{"formula": "Ga3AsSb2", "sg": "P3m1", "xc": "DFT-r2SCAN", "electronic density of states at the Fermi level N(EF) [states/eV per atom]": 0.015}
{"formula": "Ti₄In₂SiO", "sg": "P3̄m1, trigonal", "xc": "DFT-PBEsol", "electronic density of states at the Fermi level N(EF) [states/eV per atom]": 0.798}
{"formula": "Al₄C₂Ge", "sg": "R3m, rhombohedral", "case": "at 3 GPa", "xc": "DFT (LDA)", "electronic density of states at the Fermi level N(EF) [states/eV per atom]": 0.249}
{"formula": "fluorite-type germanium dioxide", "xc": "DFT (LDA)", "electronic density of states at the Fermi level N(EF) [states/eV per atom]": 0.021, "relative energy vs. the P3221 polymorph [meV atom⁻¹]": 428.9}
{"formula": "TaWC₂", "sg": "P3m1, trigonal", "xc": "DFT-r2SCAN", "electronic density of states at the Fermi level N(EF) [states/eV per atom]": 0.559, "average vF [10⁵ m/s]": 3.850}
{"formula": "Gd₂Au₂GaAs", "sg": "P6̄m2, hexagonal", "xc": "DFT-PBEsol", "electronic density of states at the Fermi level N(EF) [states/eV per atom]": 0.466, "largest on-site spin moment [Bohr magnetons]": 6.963}
{"formula": "Li₂In₃Sn₂Pb", "sg": "Pmmm, orthorhombic", "case": "+0.75% biaxial strain in the (001) plane", "xc": "DFT-PBE", "electronic density of states at the Fermi level N(EF) [states/eV per atom]": 0.463, "mean biaxial stress (tension positive) [GPa]": 0.197}
{"formula": "HfZrSe4", "sg": "R-3m", "case": "-0.5% biaxial strain in the (0001) plane", "xc": "DFT-PBEsol", "electronic density of states at the Fermi level N(EF) [states/eV per atom]": 0.354, "strain energy per atom [meV atom⁻¹]": 0.865, "mean biaxial stress (tension positive) [GPa]": -1.225}
{"formula": "TaGeSi", "sg": "I4mm, tetragonal", "case": "-2% uniaxial strain along [110]", "xc": "DFT-r2SCAN", "electronic density of states at the Fermi level N(EF) [states/eV per atom]": 0.255, "average vF [10⁵ m/s]": 8.319, "strain energy per atom [meV atom⁻¹]": 7.611, "longitudinal stress in uniaxial tension (+) or compression (−) [GPa]": -8.107}
{"formula": "Ti", "sg": "Im-3m", "xc": "DFT-PBEsol", "electronic density of states at the Fermi level N(EF) [states/eV per atom]": 2.050, "average vF [10⁵ m/s]": 3.067}
{"formula": "InBr3", "sg": "P-3m1", "case": "at 12 GPa", "xc": "DFT-PBEsol", "electronic density of states at the Fermi level N(EF) [states/eV per atom]": 0.223, "average vF [10⁵ m/s]": 2.212}
{"formula": "Pt5NiGe2Si2", "sg": "Cm", "case": "-3% biaxial strain in the (001) plane, other dimensions held", "xc": "DFT-PBE", "electronic density of states at the Fermi level N(EF) [states/eV per atom]": 0.338}